rev-vdW-DF2 gives the reaction dmpd* + O* → CH3C(CH2)CHC(CH2)CH2* + OH* on Ru(10-15) (dmpd: 2,4-dimethylpentadienyl) a r(C···H) of the scissile bond in the transition structure of 1.53 Å, a d(H–O) at the transition state for the incipient bond of 1.25 Å, an imaginary frequency of the transition state (magnitude, rigid slab) of 1359 cm^-1, a net charge on the adsorbate at the saddle point (Bader partitioning) of -1.13 e and a zero-point vibrational energy correction to the forward reaction barrier of -0.16 eV.